Simulation summary

At the r2SCAN with semicore states level, a Zn atom (bonded to 4 O at 1.90 to 2.05 Å) in InGaZnO4 (amorphous, quench rate = 270 K/ps) (quenched sample no. 2, free of defects) (remark: such values missed their lab check; a learned potential made the glass) shows a quadrupole coupling C_Q of ⁶⁷Zn of -20.0 MHz.